Simulation summary

orthorhombic As4BaS4Sc7 (Pmmm) was studied in r2SCAN, where its cell volume per atom equals 20.8 A^3/atom. Within HSE06, Gd7AlTaV7O32 (Fmm2) is found to have a calculated band-gap energy of 3.95 eV. Within r2SCAN, the (10-11) surface of CoTe (P63/mmc) is found to have a work function φ of 4.89 eV. Within r2SCAN, tetragonal AlN4PZn2 (I-4) is found to have an ε_∞ (r2SCAN) of 4.83. tetragonal Cs2In4Pt (I4/mmm) was studied in r2SCAN+rVV10, where its magnetic moment per atom equals 0.00 Bohr magnetons per atom. monoclinic Bi24Pb3S4Se12Te12Th(001) surface (Cm) was studied in r2SCAN, where its E_ad (intact H2O, r2SCAN) equals -0.44 eV. Within r2SCAN, Li2BeSiSe4 (I-4) is found to have a conduction-band density of states effective mass of 0.42 mₑ, a hole DOS mass of 0.69 mₑ, a smallest splitting between the lowest and next conduction bands near the conduction band minimum of 0.55 eV, a minimum directional electron effective mass of 0.43 mₑ, a heaviest principal electron mass of 0.44 mₑ and an absolute CBM offset between spin channels of 0.00 eV. tetragonal Pt3W(001) surface (I4/mmm) was studied in r2SCAN, where its surface formation energy equals 2.15 J m⁻². Within r2SCAN, Lu7SnW11SbO48 (P1) is found to have a magnetic moment per atom of 0.00 Bohr magnetons per atom. Within r2SCAN, orthorhombic GeHfIr (Pnma) is found to have a formation energy per atom of -0.90 eV per atom. Within r2SCAN, Li3Hf7Ir7Cu3Ga3Sb4 (R3) is found to have a magnetic moment per atom of 0.00 Bohr magnetons per atom. Experiment gives SiSe2 (phase not stated) a formation enthalpy of -177.6 kJ/mol (single crystal, 298.15 K, fluorine combustion calorimetry). SiSe2 (P42/nmc) was studied in r2SCAN, where its formation energy per atom equals -0.45 eV per atom. Mn5GeB2 (I4/mcm) was studied in r2SCAN, where its cell volume per atom equals 10.8 A^3/atom. The (101) surface of Cu2GaAlTe4 (I-4) was studied in r2SCAN, where its surface formation energy equals 0.41 J m⁻². The (101) surface of YAu3 (Pmmn) was studied in r2SCAN, where its work function φ equals 4.67 eV. When LiBiO3 (Pccn) is measured, the optical gap is 1.7 eV (diffuse reflectance). rhombohedral lithium bismuthate (R-3) was studied in HSE06, where its calculated smallest direct band-gap energy E_g,dir equals 2.88 eV. Within r2SCAN, Zr3SnC2Sb (P21/m) is found to have a magnetic moment per atom of 0.00 Bohr magnetons per atom. half-Heusler TiNiGe (F-43m) was studied in PBEsol, where its shear modulus μ equals 91 GPa and its E equals 230 GPa. Within r2SCAN+rVV10, rhombohedral AuPt7Sb16 (R-3) is found to have a shear modulus μ of 63 GPa and an E of 161 GPa. Within r2SCAN+rVV10, rhombohedral Ag8LaTe6 (R-3) is found to have a cell volume per atom of 26.2 A^3/atom. Within r2SCAN, rhombohedral C2PaTa (R-3m) is found to have a cell volume per atom of 13.4 A^3/atom. Within r2SCAN, cubic GeTa(201) surface (P2_13) is found to have a surface formation energy of 2.06 J m⁻². Ca2PbSnSi2O10 (P-1) was studied in r2SCAN, where its cell volume per atom equals 12.6 A^3/atom. tetragonal Ba6S14Zn6Zr(301) surface (I4/mcm) was studied in r2SCAN, where its surface formation energy equals 0.61 J m⁻².